Computed values

- Rb2K5BH4 (I-4m2): phonons alone in r²SCAN, at 300 K electron mean free path λ at 300 K (r2SCAN) 24.9 nm
- ScSiS (P4/nmm): DFT-PBEsol electrical resistivity of a square nanowire 8 nm wide at 300 K 23.8 micro-ohm cm
- K3PO2S2 (Cmc21): DFT-HSE06 calculated smallest direct band-gap energy Eg,dir 4.17 eV
- Rh3ZnAl2 (P-3m1): DFT-r2SCAN calculated E_gap 0.00 eV
- Zn4Te5 (C2): r²SCAN+rVV10 calculated density 5.70 g/cm^3, formation energy ΔEcp relative to the most competing phases 69 meV atom⁻¹, cohesive energy of the solid 2.54 eV atom⁻¹
- HfBeB (I41md): isotropic Eliashberg theory in PBEsol isotropic Migdal–Eliashberg critical temperature 1.1 K
- KSn2I5 (I4/mcm): r²SCAN+rVV10 calculated Kane energy at the minimum direct band gap 0.00 eV
- BaSrBiSb2 (Imm2): PBEsol with the coupling to phonons electronic specific heat coefficient γ 10.23 mJ/(mol K²)
- LiTlRe2O8 (P-3): r²SCAN+rVV10 net magnetization 0.00 μB/atom
- Cs2PdAuCl5 (P4/mmm): DFT (LDA) atomic volume 26.8 Å^3/atom
- AgCd2InSe4 (Pmn21): r²SCAN+rVV10 conduction-band density of states effective mass 0.09 m₀, smallest principal value of the conduction-band effective mass tensor 0.09 m₀, heaviest principal electron mass 0.10 m₀, energy separation to the next conduction band at the CBM 1.43 eV, DOS effective mass md* for holes 1.22 m₀, mh* along the lightest direction 0.66 m₀
- K3In5Se8 (P422): r²SCAN+rVV10 calculated Kane energy at the minimum direct band gap 1.24 eV